According to PBEsol, an α-In2Se3-type monolayer of Al2Se3 at the transition state of uniform reversal with its dipole opposite to the polar form's (fourfold site at the bottom and sixfold site at the top, vertical D/ε0 field applied, sign positive up, ionic positions fixed) (remark: not checked against measurements) has an energy relative to its polar form at 2 V/nm of 28.23 meV per 5-atom cell.